| Formula | Symmetry | System | Method | Remark | Formation enthalpy [eV per atom] |
|---|---|---|---|---|---|
| BaCuGa2 | Cmcm | - | HSE06 | doubtful: it includes the strain energy of another functional's geometry | -0.38 |
| MgGeAsP | I212121 | - | LDA | - | -0.27 |
| Ti8PbSi3N4 | R-3m | - | BEEF-vdW | doubtful: it includes the strain energy of another functional's geometry | -0.96 |
| V4Pd4AgAu3 | C2 | - | r2SCAN | doubtful: it includes the strain energy of another functional's geometry | -0.11 |
| ordered Hf0.8Ti0.2C | I4/m | - | PBEsol | - | -0.96 |
| TiCo2Pt | P4/mmm | - | r2SCAN | doubtful: a missing or small moment may come from starting with too little spin, or none | -0.43 |
| Ca4FePtO8 | Cmmm | - | r2SCAN | - | -2.32 |
| Ga2GeO5 | Cmcm | - | SevenNet-l3i5 (machine-learned potential) | - | -1.72 |
| In2Ga4P5As | P3m1 | - | HSE06 | - | -0.41 |
| ordered Mg0.4Cd0.4Hg0.2Te | Imm2 | - | HSE06 | - | -0.71 |
| TlCrO2Cl2 | Pmm2 | free-standing 2D crystal, 1L | vdW-DF2 | - | -1.25 |
| TiPt2Cu | I4/mmm | - | PBEsol | - | -0.78 |
| TiMnCrO6 | P312 | - | PBEsol | not the ground state | -2.24 |
| NbRhCuIn | F-43m | - | vdW-DF-cx | doubtful: it includes the strain energy of another functional's geometry | -0.21 |
| copper carbodiimide | Cmcm | - | LDA | doubtful: it includes the strain energy of another functional's geometry | 0.23 |
| Ag2SiSSe2 | Cmc21 | - | HSE06 | - | -0.39 |
| TaVRuAl | F-43m | - | LDA | doubtful: it includes the strain energy of another functional's geometry | -0.30 |
| La2AsSe | C2/c | - | optPBE-vdW | doubtful: it includes the strain energy of another functional's geometry | -1.88 |
| Pt5Ga3 | Pbam | - | PET-OMat-S (machine-learned potential) | - | -0.55 |
| Cs2K3CuBi2 | R3m | - | r2SCAN | - | -0.43 |
| CdNi3O4 | Pm-3n | - | revTPSS | doubtful: it includes the strain energy of another functional's geometry | -0.79 |
| La2Ru2Al | C2/c | - | r2SCAN+SOC | - | -0.44 |
| ordered Ge0.75Si0.25 | P21/m | - | r2SCAN | - | 0.02 |
| LaYCd6 | P4/mmm | - | vdW-DF2 | - | -0.29 |
| Ti2NbPt3 | Imma | - | r2SCAN | - | -0.89 |
| Mg4Zr4Pd7Pt | Cm | - | HSE06 | - | -0.82 |
| ordered CdSnAs0.5P1.5 | Fmm2 | - | r2SCAN | - | -0.15 |
| NbVO5 | Pmn21 | - | r2SCAN+D3(BJ) | - | -2.64 |
| Hf4NbC2N3 | Cm | - | PET-MAD-S 1.6 (machine-learned potential) | - | -1.54 |
| ordered RbMo0.5W0.5Cl6 | R-3m | - | SevenNet-0 (machine-learned potential) | doubtful: it relaxed to a cell whose proportions differ from the given one's by over 8% | -1.27 |
| ordered CuAlSe0.5Te1.5 | Cm | - | PBEsol | - | -0.33 |
| La4AsTe3 | R-3m | - | HSE06 | doubtful: it includes the strain energy of another functional's geometry | -1.85 |